DFT results

- MgNi6In8 in R-3: DFT (r2SCAN) volume 17.4 Å³ per atom
- La2Pt2Al in C2/c, no. 15: DFT (r2SCAN) colour CIELAB (L*) 79, colour CIELAB (a*) 0.00, colour CIELAB (b*) 11, colour CIELAB (C*) 11
- ThRuH6 in R-3m, no. 166: DFT (r2SCAN) bulk over shear modulus 1.74, longitudinal sound speed 4.74 km/s, transverse sound speed 2.70 km/s, mean sound speed 3.00 km/s, Debye temperature 438 K, minimum lattice thermal conductivity 1.4 W/(m K)
- La10US16 in P-4, no. 81: DFT (r2SCAN) energy of formation -2.44 eV per atom
- La2Cu3Si in Fmmm: DFT (r2SCAN) shear modulus 22.7 GPa, Young's modulus 62.0 GPa, Poisson ratio 0.37, density 6.48 g/cm³, hydrostatic bulk modulus 76.2 GPa, universal anisotropy index 0.28
- C13H11Cl2N2Sb in P2_1/m, no. 11: r2SCAN+rVV10 mean Bader basin volume (N) 13.0 Å³, mean Bader basin volume (H) 6.4 Å³, mean Bader basin volume (C) 10.5 Å³, mean Bader basin volume (Sb) 21.0 Å³, mean Bader basin volume (Cl) 33.4 Å³
- Bi2O2Se in C2/c: r2SCAN+rVV10 mean Bader basin volume (Bi) 20.4 Å³, mean Bader basin volume (O) 13.7 Å³, mean Bader basin volume (Se) 30.2 Å³
- La3Ni3Bi4 in I-43d, no. 220: DFT (r2SCAN) absorption of a small sphere in water (400 to 700 nm) 11 μm²/μm³, absorption of a small sphere in water (700 to 1350 nm) 6.3 μm²/μm³
- Sc4V2Sn3C3 in C2/c, no. 15: DFT (r2SCAN) volume 16.3 Å³ per atom
- CsRb2MoF6 in P2_1/c, no. 14: r2SCAN+U other spins edge below the valence band top 3.07 eV, other spins edge above the conduction band bottom 0.15 eV
- Y2Rh2Cu in Immm, no. 71: DFT (r2SCAN) wavelength (dip in reflectance) 570 nm, reflectance (dip in reflectance) 47 %
- SrVSi2O7 in Cmcm, no. 63: hybrid DFT (HSE06) calculated least direct gap 4.55 eV